According to r²SCAN, Lu on a lattice site (Lu$_\text{Sn}$) in α-tin (12.5% Lu doping) has a lattice constant a of 6.678 Å, a mean distance from the doped site to its 4 nearest neighbours of 2.965 Å and a change in volume per atom of 5.202 %.